First-principles data

Calculations on the tetragonal Cu₂BeGeTe₄ (100) surface (I4̄) with the study of adsorption in HSE06+D4 (starting from r2SCAN's structures) yield an adsorption energy E_ads of CO calculated using HSE06 with the D4 dispersion correction of -0.98 eV. Calculations on hexagonal AlHf₄N₃ (P6₃/mmc) with GGA-PBEsol yield a theoretical density of 12.13 g/cm³, an energy above the convex hull of competing phases of -2 meV per atom and a DOS at the Fermi level of 0.23 per eV per atom. Calculations on double perovskite strontium yttrium ruthenate with HSE06 hybrid DFT yield a theoretical bandgap energy of 2.39 eV. Calculations on trigonal Mg₄Nb₂O₉ (P3̄c1) with r2SCAN meta-GGA yield an electron self-trapping energy of 0.56 eV, a depth of the electron polaron state below the conduction band minimum of 1.44 eV and an energy level below the CBM of an electron self-trapped on Nb of 1.44 eV. As measured, KNdO2 (R-3m) has a density of 5.16 g/cm³ (α-NaFeO2 type, X-ray density). With HSE06 hybrid DFT, we obtain for rhombohedral KNdO₂ (R3̄m) a theoretical density of 5.03 g/cm³ and an energy above the convex hull of competing phases of -112 meV per atom. With RPBE, we obtain for the monoclinic Ni₅P (023) surface (C2/m) an E_ad of C using RPBE of 1.778 eV, a RPBE E_ad(CH₃) of 0.77 eV and a RPBE ΔΔE_ads (C − CH₃) of 1.00 eV. Calculations on monoclinic Li₄Sr₃Si₂N₆ (C2/m) with r2SCAN meta-GGA yield a V/N of 12.2 Å^3/atom. Calculations on the (511) surface of ZrGa2 (Cmmm) with r2SCAN meta-GGA yield a workfunction of 3.99 eV. With r2SCAN meta-GGA, we obtain for hexagonal Ti₃Co₂In₃ (P6̄2m) a magnetic moment per atom of 0.00 μB/atom. With G₀W₀@r2SCAN, we obtain for rhombohedral Lu₂Se₂S (R3̄m) a quasi-particle gap from single-shot GW of 2.72 eV. Calculations on hexagonal ZrAuAl (P6₃mc) with r2SCAN meta-GGA yield an elongation of the equilibrium crystal habit of 1, an ECS flatness of 1.204, an average surface energy of the equilibrium crystal shape of 1.82 J m⁻², a 5 nm particle formation energy of -0.434 eV atom⁻¹ and a Wulff shape sphericity Ψ of 0.96. Calculations on the rhombohedral ZnPbBiSb (101̄1) surface (R3m) with r2SCAN+rVV10 (remark: perhaps lowered by a distortion) yield a γ_surf of 0.52 J m⁻². With r2SCAN meta-GGA, we obtain for rhombohedral Zn₂Al₂O₅ (R3m) an electron effective mass in the lightest direction of 0.33 m_0, an effective electron mass m_n* in the direction of largest mass of 0.35 m_0, an interband spacing to the next-higher band at the electron band edge of 1.97 eV, a minimum interband spacing to the next-higher band over near-edge electron states of 1.67 eV, a splitting between the spin-up and spin-down conduction band minima of 0.00 eV and a smallest principal effective mass of holes of 2.03 m_0. Calculations on gratonite Pb₉As₄S₁₅ with r2SCAN+rVV10 yield a magnetic moment per atom of 0.00 μB/atom. Calculations on hexagonal RaSi₄O₉ (P6̄c2) with r2SCAN meta-GGA yield a theoretical bandgap energy of 4.94 eV. With BEEF-vdW, on RPBE's structures, we obtain for the hexagonal Zr₂AlN (101̄0) surface (P6₃/mmc) a BEEF-vdW oxygen adsorption energy E_ads of -2.94 eV. With r2SCAN+rVV10, we obtain for the tetragonal Zr₃As (101) surface (P4₂/n) a workfunction of 3.62 eV. Calculations on the hexagonal ZnTi₄N₃ (101̄0) surface (P6₃/mmc) with DFT-LDA yield a γ_surf of 2.02 J m⁻². With HSE06, as a correction to r2SCAN+rVV10, we obtain for the (001) surface of KAlTe2 (C2/c) (atoms: as cut) an ionization potential from the HSE06 hybrid functional of 5.06 eV and an E_vac − E_C (HSE06) of 2.21 eV. Calculations on cubic Cu₆GaO₈ (Fm3̄m) with r2SCAN meta-GGA yield a shear modulus of elasticity of 27 GPa and an E of 78 GPa. Calculations on the (210) surface of SiAs4S8 (F-43m) with r2SCAN+rVV10 yield a γ_surf of 0.23 J m⁻². Calculations on trigonal TiNb₂O₆ (P321) with r2SCAN meta-GGA yield a formation energy from the elements of -2.92 eV atom⁻¹. With r2SCAN+rVV10, we obtain for the tetragonal iridium dioxide (310) surface (P4₂/mnm) a workfunction of 5.83 eV. Calculations on monoclinic Ba₂Ir₃O₈ (C2/m) with r2SCAN+rVV10 yield a formation energy from the elements of -1.61 eV atom⁻¹.